With RPBE//rev-vdW-DF2, we obtain for the reaction HfBr4* + Si* → HfBr3* + SiBr* on Si-terminated HfSi(210) (axes b < c < a) (remark: this method puts whole depositions too far uphill) an energy change of the surface reaction, each species adsorbed on its own of 0.34 eV.